NbTi3Sb2P2 in #156 | DFT-PBEsol | volume 17.7 Å³/atom
ScZrRuAu in #99 | DFT-r2SCAN | volume 18.3 Å³/atom
KBSiS4 in #82 | DFT-r2SCAN | volume 22.3 Å³/atom
Sc3TlIn2Te6 in #12 | DFT (LDA) | volume 28.7 Å³/atom
ordered AgInSe0.5S1.5 in #6 | DFT-r2SCAN | volume 25.8 Å³/atom
Ca6Cu2AuBi3 in #71 | HISS | volume 27.4 Å³/atom
CaSn2Ge2 in #12 | DFT-PBEsol | volume 25.4 Å³/atom
Ti4Ru in R-3m | DFT (LDA) | volume 14.9 Å³/atom
ordered IrGa0.5Al0.5 in #123 | DFT-HSE06 | volume 13.6 Å³/atom
ordered W0.75Mo0.25S1.25Se0.75 in #156 | GFN1-xTB (tight binding) (remark: doubtful: it relaxed to a cell whose proportions differ from the given one's by over 8%) | volume 17.8 Å³/atom
Ca2RhNiGe2 in #115 | r2SCAN+rVV10 | volume 19.4 Å³/atom
Ca3MgO4 in #65 | DFT-r2SCAN | volume 12.7 Å³/atom
ordered Sn0.5Ge0.5Se2 in #5, ε_[100] = -2%, uniaxial | DFT-r2SCAN | volume 30.0 Å³/atom
half-Heusler TiIrAs, under 4 GPa | DFT-PBEsol | volume 16.6 Å³/atom
CrB-type YGe | r2SCAN+SOC | volume 22.7 Å³/atom
HfAuCuZn in F-43m | SCAN | volume 15.5 Å³/atom